Relaxed structures from a DFT study of Mg substituting for Ir at the Σ5 (310)[001] symmetric tilt grain boundary in CsCl-type IrAl

They can include metastable forms and reference structures, such as a clean host or a free molecule. Learned potentials proposed many of the starting structures, and made any amorphous part.

A periodic cell (Al78Ir77Mg), relaxed in r2SCAN with the first 24 atoms held:
156
Lattice="8.9808 0 0 0 9.4666 0 0 0 25.6128" pbc="T T T"
Al 1.497 4.186 0
Al 4.49 4.186 0
Al 7.484 4.186 0
Ir 0 9.082 0
Ir 2.994 9.082 0
Ir 5.987 9.082 0
Al 1.497 1.358 1.299
Al 4.49 1.358 1.299
Al 7.484 1.358 1.299
Ir 0 6.044 1.29
Ir 2.994 6.044 1.29
Ir 5.987 6.044 1.29
Al 1.497 7.976 1.957
Al 4.49 7.976 1.957
Al 7.484 7.976 1.957
Al 1.497 7.976 23.656
Al 4.49 7.976 23.656
Al 7.484 7.976 23.656
Al 1.497 1.358 24.313
Al 4.49 1.358 24.313
Al 7.484 1.358 24.313
Ir 0 6.044 24.323
Ir 2.994 6.044 24.323
Ir 5.987 6.044 24.323
Ir 0.001 3.256 2.095
Ir 2.995 3.256 2.091
Ir 5.989 3.256 2.091
Ir 0 0.381 3.076
Ir 2.993 0.385 3.081
Ir 5.988 0.385 3.08
Al 1.497 5.169 3.08
Al 4.491 5.169 3.079
Al 7.484 5.169 3.08
Al 1.497 2.346 3.991
Al 4.491 2.346 3.992
Al 7.485 2.346 3.991
Ir 0 7.074 4.048
Ir 2.993 7.075 4.044
Ir 5.988 7.075 4.044
Ir 0 4.224 4.996
Ir 2.993 4.224 4.988
Ir 5.988 4.224 4.988
Al 1.497 8.935 4.979
Al 4.491 8.937 4.979
Al 7.484 8.935 4.979
Ir 0 1.386 5.899
Ir 2.991 1.387 5.898
Ir 5.991 1.387 5.898
Al 1.498 6.135 5.91
Al 4.491 6.138 5.902
Al 7.483 6.135 5.91
Al 1.49 3.275 6.886
Al 4.491 3.279 6.874
Al 7.491 3.275 6.887
Ir 0 8.028 6.899
Ir 2.994 8.023 6.89
Ir 5.988 8.023 6.89
Al 1.492 0.481 7.809
Al 4.491 0.472 7.801
Al 7.49 0.481 7.809
Ir 0 5.193 7.808
Ir 3.001 5.189 7.803
Ir 5.98 5.189 7.803
Ir 2.997 2.339 8.744
Ir 5.984 2.339 8.744
Ir 0.001 2.366 8.832
Al 4.49 7.043 8.806
Al 1.495 7.069 8.807
Al 7.486 7.068 8.807
Al 1.521 4.284 9.683
Al 7.461 4.284 9.683
Ir 0 9.039 9.708
Ir 3.008 9.002 9.693
Ir 5.974 9.002 9.692
Al 4.49 4.237 9.752
Ir 8.978 6.121 10.711
Ir 2.99 6.16 10.739
Ir 5.987 6.159 10.739
Al 1.588 1.359 10.76
Al 7.394 1.359 10.759
Al 4.491 1.475 10.84
Ir 2.917 3.364 11.502
Ir 6.063 3.364 11.501
Al 1.494 8.073 11.507
Al 4.491 8.094 11.516
Al 7.488 8.073 11.507
Mg 0.001 3.309 11.702
Ir 0.002 0.384 12.754
Ir 2.995 0.414 12.795
Ir 5.991 0.413 12.794
Al 4.493 5.298 12.833
Al 1.5 5.379 12.879
Al 7.486 5.38 12.879
Ir 2.972 3.477 14.079
Ir 6.013 3.477 14.078
Al 1.512 8.163 14.118
Al 4.492 8.166 14.121
Al 7.473 8.163 14.118
Ir 0.002 3.529 14.157
Al 1.476 1.53 14.734
Al 4.493 1.545 14.745
Al 7.508 1.53 14.735
Ir 0.002 6.29 14.938
Ir 3.002 6.259 14.923
Ir 5.983 6.259 14.923
Al 1.511 4.349 15.925
Al 4.492 4.324 15.886
Al 7.473 4.349 15.925
Ir 0.002 9.124 15.893
Ir 2.996 9.123 15.904
Ir 5.988 9.123 15.904
Al 1.501 7.157 16.824
Al 4.492 7.156 16.823
Al 7.483 7.157 16.824
Ir 0.002 2.402 16.868
Ir 2.994 2.419 16.851
Ir 5.99 2.419 16.851
Al 1.498 0.545 17.8
Al 4.492 0.549 17.799
Al 7.485 0.545 17.8
Ir 0.002 5.259 17.813
Ir 3 5.261 17.812
Ir 5.984 5.261 17.812
Al 1.498 3.337 18.726
Al 4.492 3.336 18.722
Al 7.485 3.337 18.726
Ir 0.001 8.09 18.725
Ir 2.995 8.09 18.724
Ir 5.988 8.09 18.724
Ir 0.001 1.435 19.721
Ir 2.994 1.437 19.713
Ir 5.989 1.437 19.713
Al 1.499 6.183 19.704
Al 4.491 6.184 19.707
Al 7.484 6.183 19.705
Ir 0 4.263 20.624
Ir 2.994 4.263 20.622
Ir 5.987 4.263 20.623
Al 1.497 8.98 20.635
Al 4.491 8.98 20.634
Al 7.485 8.98 20.636
Al 1.498 2.377 21.621
Al 4.491 2.377 21.619
Al 7.485 2.377 21.621
Ir 0.001 7.105 21.571
Ir 2.994 7.106 21.57
Ir 5.988 7.106 21.57
Ir 0 0.402 22.535
Ir 2.994 0.404 22.533
Ir 5.987 0.404 22.533
Al 1.497 5.187 22.529
Al 4.491 5.187 22.528
Al 7.484 5.187 22.529
Ir 0.001 3.265 23.525
Ir 2.995 3.266 23.524
Ir 5.987 3.266 23.524

A periodic cell (Al78Ir77Mg), relaxed in r2SCAN with the first 24 atoms held:
156
Lattice="8.9808 0 0 0 9.4666 0 0 0 25.6128" pbc="T T T"
Al 1.497 4.186 0
Al 4.49 4.186 0
Al 7.484 4.186 0
Ir 0 9.082 0
Ir 2.994 9.082 0
Ir 5.987 9.082 0
Al 1.497 1.358 1.299
Al 4.49 1.358 1.299
Al 7.484 1.358 1.299
Ir 0 6.044 1.29
Ir 2.994 6.044 1.29
Ir 5.987 6.044 1.29
Al 1.497 7.976 1.957
Al 4.49 7.976 1.957
Al 7.484 7.976 1.957
Al 1.497 7.976 23.656
Al 4.49 7.976 23.656
Al 7.484 7.976 23.656
Al 1.497 1.358 24.313
Al 4.49 1.358 24.313
Al 7.484 1.358 24.313
Ir 0 6.044 24.323
Ir 2.994 6.044 24.323
Ir 5.987 6.044 24.323
Ir 0.001 3.262 2.083
Ir 2.995 3.261 2.084
Ir 5.988 3.261 2.084
Ir 0 0.394 3.071
Ir 2.994 0.392 3.071
Ir 5.987 0.392 3.071
Al 1.497 5.179 3.076
Al 4.491 5.179 3.076
Al 7.485 5.179 3.076
Al 1.497 2.361 3.982
Al 4.491 2.361 3.983
Al 7.486 2.361 3.982
Ir 0 7.088 4.032
Ir 2.994 7.089 4.038
Ir 5.987 7.089 4.038
Ir 0 4.246 4.979
Ir 2.994 4.246 4.976
Ir 5.988 4.246 4.975
Al 1.495 8.952 4.969
Al 4.491 8.953 4.972
Al 7.486 8.952 4.969
Ir 0 1.41 5.877
Ir 2.993 1.409 5.879
Ir 5.988 1.409 5.879
Al 1.496 6.158 5.903
Al 4.491 6.158 5.906
Al 7.486 6.158 5.903
Al 1.501 3.314 6.862
Al 4.491 3.319 6.855
Al 7.482 3.314 6.862
Ir 0.001 8.046 6.866
Ir 2.994 8.051 6.88
Ir 5.989 8.051 6.879
Al 1.491 0.5 7.789
Al 4.491 0.508 7.783
Al 7.492 0.5 7.789
Ir 0.001 5.226 7.806
Ir 2.991 5.221 7.797
Ir 5.992 5.221 7.797
Ir 0.001 2.39 8.698
Ir 3.003 2.384 8.715
Ir 5.979 2.384 8.716
Al 1.484 7.107 8.803
Al 4.491 7.09 8.789
Al 7.499 7.107 8.803
Al 1.488 4.315 9.723
Al 4.492 4.279 9.717
Al 7.495 4.315 9.723
Ir 0.001 9.078 9.696
Ir 3.012 9.063 9.671
Ir 5.971 9.063 9.67
Al 1.552 1.505 10.669
Al 7.431 1.505 10.67
Ir 3.007 6.196 10.698
Ir 5.975 6.196 10.699
Ir 0 6.269 10.78
Al 4.492 1.478 10.852
Ir 0.001 3.356 11.454
Ir 2.989 3.404 11.507
Ir 5.994 3.404 11.507
Al 1.556 8.124 11.481
Al 4.493 8.125 11.503
Al 7.427 8.125 11.481
Ir 2.93 0.378 12.806
Ir 6.057 0.381 12.807
Mg 0.002 0.932 12.807
Al 1.457 5.209 12.807
Al 7.527 5.209 12.807
Al 4.493 5.263 12.807
Ir 2.989 3.409 14.108
Ir 5.994 3.41 14.108
Al 1.556 8.127 14.134
Al 4.492 8.127 14.111
Al 7.427 8.127 14.134
Ir 0.001 3.361 14.16
Al 4.492 1.481 14.758
Ir 0.001 6.273 14.834
Al 1.553 1.509 14.943
Al 7.43 1.509 14.943
Ir 3.007 6.2 14.917
Ir 5.975 6.201 14.916
Al 1.488 4.319 15.892
Al 4.491 4.284 15.899
Al 7.495 4.319 15.892
Ir 0.002 9.083 15.917
Ir 3.012 9.068 15.943
Ir 5.971 9.068 15.943
Al 1.484 7.11 16.811
Al 4.491 7.093 16.825
Al 7.499 7.11 16.811
Ir 0.001 2.393 16.915
Ir 3.003 2.388 16.898
Ir 5.98 2.388 16.898
Al 1.491 0.502 17.825
Al 4.491 0.511 17.83
Al 7.492 0.502 17.825
Ir 0.001 5.228 17.808
Ir 2.991 5.225 17.817
Ir 5.992 5.225 17.817
Ir 0.001 8.048 18.747
Ir 2.994 8.053 18.734
Ir 5.989 8.053 18.734
Al 1.501 3.317 18.752
Al 4.491 3.322 18.759
Al 7.481 3.317 18.752
Ir 0 1.412 19.736
Ir 2.993 1.411 19.735
Ir 5.988 1.411 19.735
Al 1.496 6.159 19.71
Al 4.491 6.159 19.708
Al 7.486 6.159 19.71
Ir 0 4.246 20.635
Ir 2.993 4.247 20.638
Ir 5.988 4.247 20.638
Al 1.495 8.954 20.643
Al 4.491 8.954 20.64
Al 7.486 8.954 20.644
Al 1.497 2.363 21.631
Al 4.491 2.362 21.63
Al 7.485 2.362 21.631
Ir 0 7.089 21.581
Ir 2.994 7.09 21.575
Ir 5.987 7.09 21.575
Ir 0 0.393 22.542
Ir 2.994 0.391 22.541
Ir 5.987 0.391 22.541
Al 1.497 5.179 22.537
Al 4.491 5.179 22.537
Al 7.485 5.179 22.537
Ir 0.001 3.261 23.53
Ir 2.994 3.261 23.529
Ir 5.988 3.26 23.529

A periodic cell (Al78Ir77Mg), relaxed in r2SCAN with the first 24 atoms held:
156
Lattice="8.9808 0 0 0 9.4666 0 0 0 25.6128" pbc="T T T"
Al 1.497 4.186 0
Al 4.49 4.186 0
Al 7.484 4.186 0
Ir 0 9.082 0
Ir 2.994 9.082 0
Ir 5.987 9.082 0
Al 1.497 1.358 1.299
Al 4.49 1.358 1.299
Al 7.484 1.358 1.299
Ir 0 6.044 1.29
Ir 2.994 6.044 1.29
Ir 5.987 6.044 1.29
Al 1.497 7.976 1.957
Al 4.49 7.976 1.957
Al 7.484 7.976 1.957
Al 1.497 7.976 23.656
Al 4.49 7.976 23.656
Al 7.484 7.976 23.656
Al 1.497 1.358 24.313
Al 4.49 1.358 24.313
Al 7.484 1.358 24.313
Ir 0 6.044 24.323
Ir 2.994 6.044 24.323
Ir 5.987 6.044 24.323
Ir 0.002 3.265 2.085
Ir 2.995 3.266 2.092
Ir 5.989 3.266 2.092
Ir 0 0.402 3.079
Ir 2.993 0.403 3.076
Ir 5.988 0.403 3.076
Al 1.498 5.186 3.083
Al 4.491 5.186 3.084
Al 7.484 5.186 3.083
Al 1.497 2.373 3.99
Al 4.491 2.373 3.993
Al 7.486 2.372 3.99
Ir 0 7.101 4.045
Ir 2.992 7.098 4.034
Ir 5.99 7.098 4.034
Ir 0.001 4.256 4.99
Ir 2.993 4.261 4.996
Ir 5.989 4.26 4.996
Al 1.497 8.971 4.975
Al 4.491 8.97 4.965
Al 7.484 8.971 4.975
Ir 0 1.433 5.899
Ir 2.99 1.431 5.889
Ir 5.992 1.431 5.889
Al 1.492 6.17 5.914
Al 4.491 6.175 5.905
Al 7.489 6.171 5.913
Al 1.494 3.335 6.89
Al 4.491 3.328 6.887
Al 7.488 3.335 6.89
Ir 0.001 8.081 6.888
Ir 2.995 8.066 6.859
Ir 5.987 8.066 6.858
Al 1.484 0.533 7.811
Al 4.491 0.529 7.764
Al 7.497 0.532 7.811
Ir 3.002 5.248 7.817
Ir 5.98 5.247 7.817
Ir 0 5.275 7.846
Ir 3.002 2.391 8.747
Ir 5.98 2.391 8.747
Ir 0 2.411 8.758
Al 4.491 7.115 8.815
Al 1.515 7.157 8.783
Al 7.466 7.157 8.783
Ir 3.02 9.097 9.639
Ir 5.962 9.096 9.638
Al 1.536 4.274 9.692
Al 4.491 4.329 9.74
Al 7.446 4.275 9.693
Ir 0 9.074 9.739
Ir 2.923 6.253 10.739
Ir 6.057 6.253 10.74
Al 1.494 1.514 10.857
Al 4.492 1.476 10.87
Al 7.488 1.514 10.857
Mg 0.001 6.18 10.878
Ir 3.002 3.418 11.515
Ir 5.979 3.418 11.515
Ir 0 3.508 11.5
Al 4.491 8.175 11.504
Al 1.655 8.3 11.512
Al 7.327 8.3 11.512
Al 4.492 5.273 12.823
Ir 0.002 0.341 12.857
Al 1.643 5.18 12.938
Al 7.341 5.179 12.939
Ir 3.013 0.486 12.951
Ir 5.973 0.488 12.952
Ir 0.001 3.385 14.098
Ir 3.016 3.373 14.138
Ir 5.967 3.373 14.139
Al 1.519 8.068 14.091
Al 4.492 8.099 14.104
Al 7.465 8.068 14.091
Al 1.482 1.466 14.808
Al 7.502 1.466 14.809
Al 4.492 1.457 14.876
Ir 0.001 6.171 14.862
Ir 3.014 6.185 14.946
Ir 5.969 6.185 14.945
Al 1.5 4.263 15.896
Al 4.492 4.266 15.929
Al 7.483 4.263 15.896
Ir 0.002 9.029 15.893
Ir 2.991 9.033 15.923
Ir 5.992 9.032 15.923
Al 1.492 7.079 16.81
Al 4.491 7.092 16.842
Al 7.491 7.079 16.81
Ir 0.001 2.354 16.871
Ir 2.991 2.353 16.89
Ir 5.992 2.353 16.89
Al 1.494 0.483 17.803
Al 4.491 0.485 17.813
Al 7.489 0.483 17.803
Ir 0.001 5.205 17.795
Ir 2.991 5.202 17.822
Ir 5.992 5.202 17.822
Al 1.496 3.293 18.742
Al 4.491 3.292 18.746
Al 7.486 3.293 18.742
Ir 0.001 8.038 18.719
Ir 2.991 8.039 18.728
Ir 5.992 8.039 18.728
Ir 0.001 1.395 19.719
Ir 2.992 1.394 19.725
Ir 5.99 1.394 19.725
Al 1.496 6.144 19.705
Al 4.491 6.144 19.709
Al 7.486 6.144 19.706
Ir 0 4.235 20.622
Ir 2.993 4.232 20.632
Ir 5.988 4.232 20.632
Al 1.496 8.944 20.637
Al 4.491 8.944 20.637
Al 7.485 8.945 20.638
Al 1.497 2.352 21.624
Al 4.491 2.351 21.624
Al 7.484 2.352 21.624
Ir 0 7.081 21.568
Ir 2.993 7.081 21.569
Ir 5.988 7.081 21.569
Ir 0 0.387 22.535
Ir 2.993 0.386 22.537
Ir 5.987 0.386 22.537
Al 1.497 5.173 22.535
Al 4.49 5.173 22.535
Al 7.484 5.173 22.535
Ir 0 3.258 23.522
Ir 2.993 3.257 23.524
Ir 5.987 3.257 23.524

A periodic cell (Al78Ir77Mg), relaxed in r2SCAN with the first 24 atoms held:
156
Lattice="8.9808 0 0 0 9.4666 0 0 0 25.6128" pbc="T T T"
Al 1.497 4.186 0
Al 4.49 4.186 0
Al 7.484 4.186 0
Ir 0 9.082 0
Ir 2.994 9.082 0
Ir 5.987 9.082 0
Al 1.497 1.358 1.299
Al 4.49 1.358 1.299
Al 7.484 1.358 1.299
Ir 0 6.044 1.29
Ir 2.994 6.044 1.29
Ir 5.987 6.044 1.29
Al 1.497 7.976 1.957
Al 4.49 7.976 1.957
Al 7.484 7.976 1.957
Al 1.497 7.976 23.656
Al 4.49 7.976 23.656
Al 7.484 7.976 23.656
Al 1.497 1.358 24.313
Al 4.49 1.358 24.313
Al 7.484 1.358 24.313
Ir 0 6.044 24.323
Ir 2.994 6.044 24.323
Ir 5.987 6.044 24.323
Ir 0.001 3.264 2.09
Ir 2.994 3.264 2.088
Ir 5.989 3.264 2.088
Ir 0 0.4 3.082
Ir 2.994 0.396 3.079
Ir 5.988 0.396 3.078
Al 1.497 5.18 3.085
Al 4.491 5.18 3.086
Al 7.485 5.18 3.085
Al 1.497 2.365 3.994
Al 4.491 2.37 3.985
Al 7.485 2.365 3.994
Ir 0 7.093 4.035
Ir 2.994 7.092 4.045
Ir 5.987 7.092 4.045
Ir 0.001 4.249 4.994
Ir 2.993 4.246 4.993
Ir 5.989 4.246 4.993
Al 1.492 8.953 4.983
Al 4.491 8.956 4.98
Al 7.49 8.953 4.983
Ir 0.001 1.422 5.893
Ir 3.003 1.416 5.889
Ir 5.979 1.416 5.889
Al 1.49 6.17 5.913
Al 4.491 6.157 5.912
Al 7.492 6.17 5.912
Al 1.488 3.313 6.901
Al 4.491 3.305 6.89
Al 7.494 3.313 6.901
Ir 0.001 8.077 6.923
Ir 3.003 8.052 6.892
Ir 5.98 8.052 6.891
Al 1.544 0.527 7.762
Al 4.491 0.499 7.844
Al 7.439 0.527 7.762
Ir 0.001 5.232 7.806
Ir 2.998 5.219 7.81
Ir 5.985 5.219 7.809
Ir 0.001 2.325 8.768
Ir 2.998 2.38 8.762
Ir 5.985 2.381 8.762
Al 1.517 7.077 8.8
Al 4.491 7.126 8.82
Al 7.466 7.077 8.8
Al 1.485 4.282 9.723
Al 4.492 4.299 9.713
Al 7.498 4.282 9.723
Mg 0.002 9.136 9.685
Ir 2.943 9.072 9.733
Ir 6.04 9.072 9.734
Ir 0.001 6.21 10.715
Ir 2.999 6.207 10.721
Ir 5.984 6.208 10.721
Al 1.56 1.514 10.913
Al 4.492 1.481 10.854
Al 7.424 1.515 10.914
Ir 0.001 3.394 11.516
Ir 3.01 3.446 11.526
Ir 5.973 3.446 11.526
Al 4.492 8.137 11.494
Al 1.506 8.089 11.55
Al 7.478 8.088 11.55
Ir 0.003 0.394 12.825
Al 1.482 5.265 12.808
Al 4.493 5.293 12.82
Al 7.503 5.265 12.808
Ir 3.006 0.4 12.852
Ir 5.98 0.4 12.853
Ir 0.001 3.414 14.108
Ir 2.994 3.425 14.105
Ir 5.989 3.425 14.105
Al 1.488 8.123 14.133
Al 4.491 8.108 14.112
Al 7.494 8.123 14.133
Al 1.498 1.49 14.783
Al 4.492 1.493 14.783
Al 7.485 1.49 14.783
Ir 0 6.206 14.905
Ir 2.993 6.206 14.906
Ir 5.987 6.206 14.906
Al 1.496 4.29 15.899
Al 4.491 4.29 15.899
Al 7.486 4.291 15.899
Ir 0.001 9.074 15.921
Ir 2.997 9.071 15.906
Ir 5.986 9.071 15.906
Al 1.495 7.105 16.814
Al 4.491 7.103 16.809
Al 7.487 7.105 16.814
Ir 0.001 2.382 16.871
Ir 2.994 2.378 16.867
Ir 5.989 2.378 16.867
Al 1.498 0.511 17.806
Al 4.491 0.511 17.803
Al 7.484 0.511 17.806
Ir 0.001 5.224 17.809
Ir 2.994 5.224 17.808
Ir 5.989 5.224 17.808
Al 1.498 3.31 18.732
Al 4.491 3.31 18.731
Al 7.484 3.31 18.732
Ir 0 8.056 18.723
Ir 2.995 8.057 18.717
Ir 5.987 8.057 18.717
Ir 0 1.411 19.719
Ir 2.994 1.41 19.718
Ir 5.987 1.41 19.719
Al 1.497 6.159 19.702
Al 4.491 6.159 19.701
Al 7.485 6.159 19.702
Ir 0 4.244 20.625
Ir 2.994 4.244 20.625
Ir 5.987 4.244 20.625
Al 1.497 8.957 20.633
Al 4.49 8.957 20.632
Al 7.484 8.957 20.633
Al 1.497 2.362 21.622
Al 4.491 2.362 21.622
Al 7.484 2.362 21.622
Ir 0 7.091 21.568
Ir 2.994 7.09 21.566
Ir 5.987 7.09 21.566
Ir 0 0.394 22.534
Ir 2.994 0.393 22.534
Ir 5.987 0.392 22.534
Al 1.497 5.179 22.531
Al 4.491 5.179 22.53
Al 7.485 5.179 22.531
Ir 0.001 3.261 23.524
Ir 2.994 3.261 23.524
Ir 5.988 3.261 23.524

A slab (Al78Ir77Mg), relaxed in r2SCAN with the first 24 atoms held:
156
Lattice="8.9808 0 0 0 9.4666 0 0 0 38.58" pbc="T T F"
Al 1.499 7.913 16.852
Al 4.492 7.913 16.852
Al 7.486 7.913 16.852
Al 1.499 1.309 17.515
Al 4.492 1.309 17.515
Al 7.486 1.309 17.515
Ir 0.002 5.98 17.542
Ir 2.995 5.98 17.542
Ir 5.989 5.98 17.542
Al 1.499 4.112 18.808
Al 4.492 4.112 18.808
Al 7.486 4.112 18.808
Ir 0.002 9.014 18.815
Ir 2.995 9.014 18.815
Ir 5.989 9.014 18.815
Al 1.499 1.297 20.113
Al 4.492 1.297 20.113
Al 7.486 1.297 20.113
Ir 0.002 5.979 20.097
Ir 2.995 5.979 20.097
Ir 5.989 5.979 20.097
Al 1.499 7.908 20.777
Al 4.492 7.908 20.777
Al 7.486 7.908 20.777
Al 1.517 5.013 6.479
Al 4.519 5.052 6.468
Al 7.479 5.077 6.535
Mg 1.31 7.917 7.19
Ir 8.976 3.283 7.336
Ir 5.993 3.237 7.362
Ir 3.024 3.264 7.362
Al 4.496 1.278 8.031
Al 7.45 1.306 8.065
Al 1.532 1.375 8.116
Ir 2.965 6.144 8.154
Ir 5.998 6.138 8.182
Al 4.514 4.249 9.128
Al 1.478 4.282 9.11
Al 7.5 4.284 9.119
Ir 2.986 8.978 9.09
Ir 5.993 8.969 9.116
Ir 8.976 9.051 9.129
Al 7.588 7.077 9.863
Al 1.435 7.075 9.957
Al 4.484 7.112 9.982
Ir 3.001 2.33 10.106
Ir 5.994 2.337 10.108
Ir 8.978 2.366 10.102
Al 1.509 0.422 10.948
Al 4.503 0.41 10.935
Al 7.46 0.423 10.959
Ir 0 5.2 11.013
Ir 2.995 5.196 10.999
Ir 5.999 5.204 11.018
Al 1.5 3.27 11.936
Al 4.497 3.278 11.933
Al 7.484 3.272 11.943
Ir 2.99 7.992 11.948
Ir 8.977 8 11.942
Ir 5.995 7.985 11.955
Ir 0.001 1.355 12.905
Ir 2.998 1.351 12.91
Ir 5.986 1.353 12.915
Al 1.497 6.112 12.904
Al 4.492 6.113 12.897
Al 7.488 6.114 12.906
Ir 0.003 4.19 13.848
Ir 2.995 4.199 13.823
Ir 5.989 4.198 13.831
Al 1.497 8.907 13.823
Al 4.494 8.902 13.819
Al 7.485 8.907 13.826
Al 1.501 2.299 14.803
Al 4.491 2.304 14.805
Al 7.485 2.3 14.806
Ir 0.002 7.041 14.788
Ir 2.996 7.039 14.79
Ir 5.988 7.038 14.794
Ir 0.002 0.34 15.739
Ir 2.995 0.339 15.739
Ir 5.988 0.339 15.742
Al 1.501 5.129 15.735
Al 4.491 5.128 15.733
Al 7.484 5.128 15.736
Ir 0.003 3.208 16.724
Ir 2.994 3.21 16.713
Ir 5.991 3.209 16.716
Ir 0.002 3.203 20.902
Ir 2.996 3.203 20.903
Ir 5.988 3.203 20.903
Ir 0.002 0.331 21.889
Ir 2.995 0.331 21.89
Ir 5.989 0.331 21.889
Al 1.499 5.12 21.896
Al 4.492 5.121 21.896
Al 7.485 5.12 21.896
Al 1.499 2.296 22.81
Al 4.492 2.296 22.81
Al 7.486 2.296 22.81
Ir 0.002 7.029 22.852
Ir 2.995 7.03 22.853
Ir 5.989 7.03 22.853
Ir 0.002 4.183 23.788
Ir 2.995 4.183 23.789
Ir 5.989 4.183 23.789
Al 1.498 8.89 23.808
Al 4.492 8.89 23.808
Al 7.486 8.89 23.807
Ir 0.002 1.346 24.708
Ir 2.996 1.346 24.708
Ir 5.989 1.346 24.708
Al 1.499 6.098 24.734
Al 4.492 6.098 24.734
Al 7.486 6.098 24.734
Al 1.499 3.26 25.683
Al 4.492 3.26 25.683
Al 7.486 3.26 25.683
Ir 0.002 7.981 25.702
Ir 2.995 7.981 25.702
Ir 5.989 7.981 25.702
Ir 0.002 5.15 26.604
Ir 2.996 5.151 26.605
Ir 5.989 5.151 26.605
Al 1.499 0.422 26.65
Al 4.493 0.422 26.65
Al 7.486 0.422 26.65
Ir 0.003 2.34 27.537
Ir 2.996 2.34 27.537
Ir 5.99 2.34 27.537
Al 1.499 7.039 27.66
Al 4.493 7.039 27.66
Al 7.486 7.039 27.66
Ir 0.003 8.966 28.494
Ir 2.996 8.966 28.494
Ir 5.99 8.966 28.494
Al 1.499 4.286 28.591
Al 4.493 4.286 28.591
Al 7.486 4.286 28.591
Al 1.499 1.416 29.47
Al 4.493 1.416 29.47
Al 7.487 1.416 29.47
Ir 0.002 6.162 29.473
Ir 2.995 6.162 29.474
Ir 5.989 6.162 29.474
Ir 0.003 3.306 30.367
Ir 2.996 3.306 30.367
Ir 5.99 3.306 30.367
Al 1.5 7.923 30.558
Al 4.493 7.923 30.558
Al 7.487 7.923 30.558
Ir 0.004 0.408 31.243
Ir 2.997 0.408 31.243
Ir 5.991 0.408 31.243
Al 1.5 2.236 32.082
Al 4.494 2.236 32.082
Al 7.487 2.236 32.082
